Simulation summary

Compound; Case; Functional; Remark; Bond dissociation energy at 0 K [eV]
the gas-phase dissociation Et2S2 → CH3CH2SSCH2 + CH3; parent molecule: diethyl disulfide; B2GP-PLYP-D3(BJ)//ωB97X-D3(BJ); not checked against measurements; 3.48